Computed values

* gas-phase dissociative electron attachment e⁻ + Ta(NEt2) → Ta⁻ + NEt2: CCSD(T)//ωB97X-D3(BJ) (remark: not checked against measurements; an atom's spin-orbit lowering may be too small) thermochemical threshold energy at 0 K 3.55 eV
* gas-phase ion-pair formation e⁻ + GaMeEt → GaEt⁺ + CH3⁻ + e⁻: r2SCAN-D4//ωB97X-D3(BJ) (remark: not checked against measurements) thermochemical threshold energy at 0 K 8.87 eV
* electron-induced heterolytic dissociation CH3CF2 → CF2⁻ + CH3⁺ in the gas phase, parent molecule: 1,1-difluoroethyl radical: r2SCAN-D4//ωB97X-D3(BJ) (remark: not checked against measurements) thermochemical threshold energy at 0 K 12.43 eV
* electron-induced dipolar dissociation of gaseous SeBr4 into Br⁻ and SeBr3⁺: CCSD(T)//ωB97X-D3(BJ) (remark: not checked against measurements) thermochemical threshold energy at 0 K 5.78 eV
* gas-phase dissociative ionization e⁻ + HfCl4(PMe3) → HfCl4⁺ + PMe3 + 2 e⁻: ωB97M-V//ωB97X-D3(BJ) (remark: not checked against measurements) thermochemical threshold energy at 0 K 12.46 eV
* electron-impact cracking of ReO2Br gas to ReO2⁺ + Br + 2e⁻: r2SCAN-D4//ωB97X-D3(BJ) (remark: not checked against measurements; a ground state's spin is unsure) thermochemical threshold energy at 0 K 13.39 eV
* electron-impact cracking of SiF3(SH) gas to SiF2(SH)⁺ + F + 2e⁻: ωB97M-V//ωB97X-D3(BJ) (remark: not checked against measurements) thermochemical threshold energy at 0 K 14.67 eV
* reaction SiI2(g) + e⁻ → SiI(g) + I⁻(g): CCSD(T)//ωB97X-D3(BJ) (remark: not checked against measurements) thermochemical threshold energy at 0 K -0.19 eV